At the r2SCAN with spin-orbit coupling level, BaCdBiF (space group P4/nmm) shows a band gap by r2SCAN with spin-orbit coupling of 0.00 eV and a topological band gap by r2SCAN of 0.00 eV. At the r2SCAN with spin-orbit coupling level, BaAlPbH (space group P3m1) shows a band gap by r2SCAN with spin-orbit coupling of 0.33 eV and a topological band gap by r2SCAN of 0.00 eV. At the r2SCAN with spin-orbit coupling level, BaTl$_{2}$Sb$_{2}$ (space group P$\bar{6}$m2) shows a band gap by r2SCAN with spin-orbit coupling of 0.00 eV and a topological band gap by r2SCAN of 0.00 eV. According to r2SCAN with spin-orbit coupling, YIrTe (space group F$\bar{4}$3m) has a band gap by r2SCAN with spin-orbit coupling of 0.00 eV.